DFT results

At the RPBE with the computational hydrogen electrode level, Pt/Pd/Pt(111) (ε = +1.2%) shows an overpotential for oxygen electroreduction of 0.545 V.
At the RPBE with the computational hydrogen electrode level, Pd3Au/Pd(111) at −2% strain shows an overpotential for oxygen electroreduction of 0.540 V and a hydrogen evolution reaction (HER) overpotential of 0.24 V.